{"formula": "Si(110) covered with hydrogen except at the reacting site", "case": "band of the Si-Si stretch of SiH2 bonded to two Si (mixed with the Si-Si stretch of SiH3 bonded to Si; motion of the slab's own bonds; one mode per cell) at the reacting site before the step Si2H5* → SiH* + SiH4(g) (at two bonded surface atoms (Si-Si2H5 and Si-H)), in-plane cell area of 1.3 nm²", "xc": "rev-vdW-DF2", "mean length of the stretching bonds [Å]": 2.364}
{"formula": "Pca2₁ HfO2 with 6.25% Ce on the cation sites", "case": "(001) film, 0% biaxial strain, Hf30Ce2O64 SQS cell, homogeneous polarization switching via Pbcm with O crossing the cation planes", "xc": "r2SCAN+rVV10", "remark": "not checked against measurements", "switching barrier [meV per formula unit]": 166.6, "energy of the reversed state relative to the start, with the dopants left in place [meV per formula unit]": -0.1, "spontaneous polarization (half the charge switched along c) [μC/cm²]": 69.4}
{"formula": "first intermediate in the aqueous cleavage of the Si-Si bond of Si(SiH3)2(OH)-SiH3 (a cluster model of silicon) by F⁻", "case": "no further explicit waters, etchant at 1 mol/L, associative path; at this point: adduct", "xc": "ωB97M-V/SMD//B3LYP-D4", "Si-Si Wiberg bond order (bond to the leaving group)": 0.91, "intrinsic atomic orbital charge on the central Si [e]": 0.83, "intrinsic atomic orbital charge on the leaving Si [e]": 0.29, "Si-F Wiberg bond order (new bond)": 0.38}
{"formula": "gaseous Co(acac)3", "case": "acac: acetylacetonate", "xc": "PBE0-D3(BJ)", "dipole moment [D]": 0.02, "HOMO energy [eV]": -6.29, "theoretical HOMO-LUMO gap [eV]": 5.30, "zero-point energy [kJ/mol]": 899.6, "standard entropy at 298 K [J/(mol K)]": 677}
{"formula": "PdAl", "sg": "P213", "case": "antisite disorder, long-range order parameter S = 0.00, with 1 fully ordered and 0 fully disordered", "xc": "DFT-PBEsol", "remark": "the lattice partly rebuilt itself on relaxing; a cell changed shape, which a film might not allow", "shortest distance from Al to the nearest Al [Å]": 2.56, "shortest distance from Al to the nearest Pd [Å]": 2.34, "shortest distance from Pd to the nearest Pd [Å]": 2.60}
{"formula": "tungsten", "sg": "Im-3m", "case": "Rh on W's site at the 1/2⟨111⟩ edge dislocation, b = 1/2⟨111⟩, ξ ∥ ⟨112⟩, (110) glide plane, defect repeated periodically every 7.7 Å along the line", "xc": "RPBE on PBEsol geometries", "remark": "the same calculation in r2SCAN missed its lab check", "binding energy to the dislocation (positive if they attract) [eV]": 1.42}
{"formula": "CH4 on fully dehydroxylated α-quartz SiO2(0001), closed by siloxane bridges", "case": "molecular adsorption, coverage 0.70 nm⁻²", "xc": "r2SCAN+rVV10", "deformation energy of the surface [eV]": 0.00, "deformation energy of the adsorbate [eV]": 0.00, "interaction energy of the deformed adsorbate and surface [eV]": -0.12, "nonlocal dispersion term of the adsorption energy [eV]": -0.08, "zero-point energy change on adsorption [eV]": 0.02, "highest harmonic wavenumber of the adsorbate [cm-1]": 3154}
{"formula": "NbN", "sg": "Fm-3m", "case": "in tension along [111], other stresses relaxed", "xc": "DFT-r2SCAN", "remark": "in r2SCAN the structure is unstable, or nearly so, even before it's strained", "volume change (at 45% tensile strain) [%]": 20.9, "volume change (at 47.5% tensile strain) [%]": 22.7, "volume change (at 50% tensile strain) [%]": 24.3, "volume change (at 52.5% tensile strain) [%]": 26.1, "volume change (at 55% tensile strain) [%]": 27.9, "volume change (at 57.5% tensile strain) [%]": 29.7}